Computed values

When a (101̄1)-oriented WTiC₂ surface (P6₃/mmc) is calculated with r2SCAN meta-GGA, the surface energy σ is 3.18 J m-2.

We ran r²SCAN+rVV10 on In₁₅Ag₁₅GdLiSe₁₆S₁₆ (P2) and found that its E_f is -0.60 eV per atom.

We ran r2SCAN meta-GGA on ScBO₃ (C2/c) and found that its E_f is -3.24 eV per atom.

We ran PBEsol, at the ground state's structure on Be₂Y₂SiO₇ (P2₁) (site: Y1) and found that its Ce(III) 5d level depth below EC (est.) is 0.97 eV.

When the (201) surface of PdPt2Cu (Cmmm) is calculated with r2SCAN meta-GGA, the surface energy σ is 1.61 J m-2.

When RbLiO (P21/m) is calculated with HSE06 hybrid DFT, the E_f is -1.37 eV per atom.

We ran HSE06 hybrid DFT on Ga₂Ag₂SeS₃ (C2) and found that its theoretical E_gap is 2.06 eV.

We ran r2SCAN meta-GGA on CaRuAl (Imma) and found that its calculated density is 4.97 g/cm^3, its ΔE vs. competing phases is 169 meV/atom, its E_coh per atom is 4.30 eV per atom and its density of states at the Fermi level is 0.52 per eV per atom.

When Al₁₉Zn₂₀As₁₈P₃S₂₀ (Cm) is calculated with r²SCANh, the E_f is -0.81 eV per atom.

When Sr2Sc14Hf13Ti3N32 (R-3m) is calculated with a learned potential, on a structure that the potential relaxed and DFT didn't, the volume of the MLFF-optimized structure without DFT optimization is 11.47 Å3/atom, the formation energy from a machine-learning potential on its own relaxed structure without DFT relaxation is -1.932 eV per atom and the MLIP energy above competing phases (MLIP-relaxed structure, no DFT relaxation) is 56 meV/atom.

When the (11-1) surface of TaWB2 (P21/m) is calculated with r2SCAN meta-GGA, the surface energy σ is 2.95 J m-2.

When MoVBiO₇ (P1̄) is calculated with HSE06 hybrid DFT, the theoretical min. direct gap is 3.09 eV and the theoretical SOC-corrected band gap is 2.66 eV.

We ran r2SCAN meta-GGA on a (0001)-oriented PbTi₅C₄ surface (P6₃/mmc) and found that its electron work function is 4.73 eV.

We ran r²SCAN+rVV10 on a (112̄0)-oriented BiTe₂ surface (P3̄m1) and found that its surface energy σ is 0.29 J m-2.

We ran r2SCAN meta-GGA on InPt₄La (F4̄3m) and found that its calculated density is 15.06 g/cm^3, its ΔE vs. competing phases is -6 meV/atom, its E_coh per atom is 5.74 eV per atom and its density of states at the Fermi level is 0.47 per eV per atom.

When Al2PuN3 (Cmc21) is calculated with r2SCAN meta-GGA, the net magnetization is 0.83 Bohr magnetons per atom.

When ThMg₂S₄ (Pnma) is calculated with r2SCAN meta-GGA, the bulk modulus B is 74 GPa.

We ran r2SCAN meta-GGA on MgNi2As2 (I4/mmm) and found that its net magnetization is 0.00 Bohr magnetons per atom.

We ran r²SCAN+rVV10, for its lowest face on W₂₀Ta₂₆BaAs₄ (P4/mmm) and found that its surface energy is 0.86 J m-2 and its workfunction ϕ is 2.06 eV.

We ran r2SCAN meta-GGA on LaIrGa2 (Cmcm) and found that its E_f is -0.79 eV per atom.

When the (11-20) surface of Sc3NiPt2 (P-3m1) (no spin) is calculated with r2SCAN meta-GGA, the electron work function is 3.63 eV.

We ran r2SCAN meta-GGA on Co₄Zn₃N₅ (I4̄m2) (remark: the magnetic order is undecided) and found that its largest local moment is 1.49 Bohr magnetons, its magnetization is 0.00 T and its magnitude of the spin polarization at the Fermi level is 0.00 %.

We ran r2SCAN meta-GGA on a (100)-oriented ZrSc₅N₄ surface (C2/m) and found that its electron work function is 2.63 eV.

We ran r2SCAN meta-GGA on LiMg2AlTeSe2S (R-3m) and found that its shear modulus is 19 GPa and its elastic modulus (E) is 49 GPa.

We ran r2SCAN meta-GGA on a neutral N vacancy in Mg₂CaB₃₀C₆N₂₄ (P3̄) and found that its change in total supercell magnetisation on introducing a vacancy is 0.00 Bohr magnetons.

We ran r2SCAN meta-GGA on PdBaSe (P2₁3) and found that its mean atomic volume is 27.1 Å3/atom.

When Sc11ThN12 (C2/m) is calculated with r2SCAN meta-GGA, the net magnetization is 0.00 Bohr magnetons per atom.

When V₅O₄ (C2/m) is calculated with r2SCAN meta-GGA, the mean atomic volume is 10.0 Å3/atom.

We ran HSE06 with spin-orbit coupling where it matters, averaged at 300 K, over all directions on Mg₃AsP (P3m1) and found that its average hole effective mass (HSE06) is 0.35 m₀.

When Cd₃CaSb₄O₁₄ (R3̄m) is calculated with HSE06 hybrid DFT, the theoretical min. direct gap is 2.56 eV and the theoretical SOC-corrected band gap is 2.30 eV.

We ran r2SCAN meta-GGA on Be₉C₃N₂ (I4̄m2) and found that its shear modulus is 140 GPa and its elastic modulus (E) is 342 GPa.

We ran r²SCAN+rVV10 on Cs₃HI₂ (Amm2) (remark: or more) and found that its effective hole mass mh* along the direction of largest mass is 50 m₀.